Computed values

## NaCdPO4 (Pnma), at 600 K
r²SCAN results
ω at 50% κph accumulation: 52 cm^-1
ω at 90% κph accumulation: 194 cm^-1